When an N atom (bonded to 3 Si at 1.70 to 1.78 Å; 1.8 Å from the defect's centre; 3.7 Å into the amorphous Si3N4 from the interface at the N face (000-1) of GaN) at a Si dangling bond (backed by three N) (charge 0; spin moment 1 μB; 5.1 Å into the amorphous Si3N4 from the interface at the N face (000-1) of GaN) in a stack of Si3N4 on the polar faces of GaN is calculated with PBEsol ΔSCF on HSE06 geometries (remark: atoms' shifts narrowly missed their lab check; one small model of the interface; the mean of any spin-split line), the change in the same atom's N 1s binding energy on introducing the defect is -0.06 eV.
We ran r2SCAN ΔSCF on r2SCAN+rVV10 geometries on an N atom (in C6H16NSi; bonded to 2 C and Si, and to Ga of the surface) of reacted SiH3(NiPr2) (split into C6H16NSi (on Ga and N) and H (on Ga)) on pristine GaN(101̄0) (θ = 1.01 nm⁻²) (remark: not checked against measurements; other products may be lower) and found that its N 1s CLS (reference: N bonded to 2 C and Si in SiH₃(NiPr₂) gas) is 0.76 eV, its nitrogen 1s initial-state core-level shift relative to N bonded to 2 C and Si in gaseous SiH₃(NiPr₂) is 2.59 eV and its relaxation part of the N 1s core-level binding-energy shift relative to N with 2 C and Si neighbors in isolated gas-phase SiH₃(NiPr₂) is -1.83 eV.
When an N atom (bonded to 2 C and Si) of intact adsorbed SiMe2(NMe2)2 on pristine InP(110) (θ = 0.68 nm⁻²) is calculated with PBEsol ΔSCF on r2SCAN+rVV10 geometries (remark: not checked against measurements), the nitrogen 1s core-level shift (CLS) vs. the N atom with 2 C and one Si as nearest neighbours in the free SiMe2(NMe2)2 molecule is 0.01 eV.
When an N atom (bonded to 4 Ga at 1.91 to 2.00 Å; 2.0 Å from the defect's centre; 1.5 Å into the GaN from the interface at the Ga face (0001) of GaN) at a Ga dangling bond (backed by three N) (charge 0; spin moment 1 μB; 0.7 Å into the GaN from the interface at the Ga face (0001) of GaN) in a stack of HfO₂ film on the GaN(0001) substrate is calculated with r2SCAN ΔSCF on HSE06 geometries (remark: atoms' shifts narrowly missed their lab check; one small model of the interface; the mean of any spin-split line), the N 1s core-level shift relative to the mean binding energy inside defect-free GaN is -0.05 eV.
When an N atom (in C4H10N; bonded to 2 C, and to Hf of the surface) of the adsorbed product of the step SiH2(NEt2)2 → SiH2(NEt2)* + NEt2* on bare monoclinic HfO2(-111) (coverage 0.76 per nm²) is calculated with HSE06 ΔSCF on r2SCAN+rVV10 geometries (remark: not checked against measurements; the product may have lower forms), the ΔBE(N 1s) relative to N bonded to 2 C and Si in vapor-phase SiH2(NEt2)2 is -1.63 eV.
When an N atom (in C2H10N3Si; bonded to 2 C and Si) of the adsorbed product of the step N-SiH(NMe2)2* + N2H4 → N-SiH(NMe2)(NHNH2)* + HNMe2 (earlier: SiH(NMe2)3 binds at N-H and loses NMe2 as HNMe2) on β-Si3N4(0001) with 6.0 NH2 and 6.0 NH per nm² (coverage 0.67 per nm²) is calculated with PBEsol ΔSCF on r2SCAN+rVV10 geometries (remark: not checked against measurements; the product may have lower forms), the N 1s core-level shift (CLS) referenced to N with 2 C and one Si as bonded neighbors in the free tris(dimethylamino)silane (3DMAS) molecule is -1.02 eV.
We ran HSE06 ΔSCF on r2SCAN geometries on Ga on Mg's site next to N on O's site in MgO (Fm-3m) (charge 0, atom: N with 1 Ga at 1.92 Å and 5 Mg at 2.09 to 2.13 Å, part of the defect) (remark: such values missed their lab check) and found that its N 1s core-level binding energy shift relative to substitutional N on the O site in charge state -1 is 1.37 eV.
When an N atom (bonded to H and 2 C, and to W of the surface) of intact adsorbed HNMe2 on bare W(110) surface (θ = 0.88 nm⁻²) is calculated with RPBE ΔSCF on r2SCAN+rVV10 geometries (remark: not checked against measurements), the core-level N 1s binding-energy shift (relative to N bonded to H and 2 C in gaseous HNMe2, after adding the adsorbate-free surface's work function) is -0.03 eV.
We ran PBEsol ΔSCF on r2SCAN+rVV10 geometries on an N atom (in C12H29N3Ta; bonded to C and Ta, and to Si of the surface) of reacted Ta(NtBu)(NEt2)3 (split into C12H29N3Ta (on Si) and C4H10N (on Si)) on bare Si(100), with buckled dimers (p(2×2)) (coverage 0.42 per nm²) (remark: not checked against measurements; other products may be lower) and found that its core-level N 1s binding-energy shift (relative to N bonded to C and Ta in gaseous Ta(NtBu)(NEt2)3) is 1.32 eV.
We ran r2SCAN ΔSCF on r2SCAN+rVV10 geometries on an N atom (in C6H18N3Zr; bonded to 2 C and Zr) of the adsorbed product of the step Zr(NMe2)4 → Zr(NMe2)3* + NMe2* on pristine TiN(100) (θ = 0.86 nm⁻²) (remark: not checked against measurements; the program warned about the relaxation's electronic state; the product may have lower forms; the hole is probably overscreened in this small cell) and found that its N 1s XPS chemical shift vs. N bonded to 2 C and Zr in gas-phase Zr[N(CH3)2]4 (adsorbate-free surface work function added) is -1.14 eV and its final-state (screening) part of the N 1s shift (relative to N bonded to 2 C and Zr in gaseous Zr(NMe2)4, after adding the adsorbate-free surface's work function) is -1.75 eV.
When an N atom (in C6H17N3Zr; bonded to 2 C and Zr; N-C 1.44 to 1.45 Å, N-Zr 2.04 Å; one of 2 alike) of the adsorbed product of the step O-Zr(NMe2)3* + H → O-Zr(NMe2)2(NMeCH2)* + H2 (earlier: Zr(NMe2)4 binds at O-H and loses NMe2 as HNMe2) on α-cristobalite SiO₂ (101) with silanol number α_OH = 4.9 nm⁻² (single silanols) (θ = 0.61 nm⁻²) is calculated with r2SCAN ΔSCF on r2SCAN+rVV10 geometries (remark: not checked against measurements; the product may have lower forms), the N 1s core-level shift relative to N bonded to 2 C and Zr in gas-phase Zr(NMe2)4 is 0.25 eV, the initial-state effect on the N 1s XPS shift from N bound to 2 C and Zr in the free Zr(NMe2)4 molecule is 0.80 eV and the final-state (screening) part of the N 1s shift relative to N bonded to 2 C and Zr in gaseous Zr(NMe2)4 is -0.55 eV.
When an N atom (in C7H12NOZr; bonded to 2 C and Zr, and to Zr of the surface) of the adsorbed product of the step O-Zr(C5H5)(NMe2)2* + H2O → O-Zr(C5H5)(NMe2)(OH)* + HNMe2 (earlier: ZrCp(NMe2)3 binds at O-H and loses NMe2 as HNMe2) on OH-terminated m-ZrO₂(1̄11) (4.5 bridging OH nm⁻²) (θ = 0.75 nm⁻²) is calculated with HSE06 ΔSCF on r2SCAN+rVV10 geometries (remark: not checked against measurements; the product may have lower forms), the ΔE_B(N 1s) referenced to the mean of 3 N atoms bonded to 2 C and Zr in gas-phase CpZr(NMe2)3 is -0.07 eV.
We ran PBEsol ΔSCF on r2SCAN+rVV10 geometries on an N atom (bonded to 2 H and N, and to Ga of the surface) of intact adsorbed N2H4 on pristine GaAs(110) (θ = 0.74 nm⁻²) (remark: not checked against measurements) and found that its ΔE_B(N 1s) relative to N coordinated by 2 H and one N in N₂H₄ gas is -0.28 eV.
We ran RPBE ΔSCF on r2SCAN+rVV10 geometries on an N atom (in C8H24N4Ta; bonded to 2 C and Ta; N-C 1.44 to 1.46 Å, N-Ta 2.05 Å) of reacted Ta(NMe2)5 (split into C8H24N4Ta (on Ru) and C2H6N (on Ru)) on bare Ru(0001) surface (θ = 0.99 nm⁻²) (remark: not checked against measurements; other products may be lower) and found that its core-level N 1s binding-energy shift (relative to N bonded to 2 C and Ta in gaseous Ta(NMe2)5, a mean over 5 such atoms, after adding the adsorbate-free surface's work function) is 0.05 eV.
We ran HSE06 ΔSCF on an N atom (bonded to 1 H at 1.04 Å and 3 Si at 1.79 to 1.90 Å; 5.2 Å from the defect's centre; 1.6 Å into the amorphous Si3N4 from the interface) at an N vacancy (charge +1; 1.2 Å into the amorphous Si3N4 from the interface) in a stack of Si3N4 on Si(111) (remark: atoms' shifts narrowly missed their lab check; one small model of the interface; atoms move off their sites) and found that its N 1s binding energy shift relative to the average inside the defect-free amorphous Si₃N₄ is 2.18 eV.
When an N atom (bonded to 3 Si at 1.76 to 1.78 Å; 2.4 Å from the defect's centre; 0.2 Å into the Si from the interface) at an O vacancy (charge 0; 0.5 Å into the amorphous Si2N2O from the interface) in a stack of (001)Si/Si₂N₂O structure is calculated with HSE06 ΔSCF (remark: atoms' shifts narrowly missed their lab check; one small model of the interface), the change in the same atom's N 1s binding energy on introducing the defect is 0.17 eV.